BaSrZr2O6 (P4/mmm) by r2SCAN meta-GGA (remark: doubtful: it includes the strain energy of another functional's geometry) -> mixing energy relative to BaZrO3 and SrZrO3 in the Pm-3m structure 1.488 meV atom⁻¹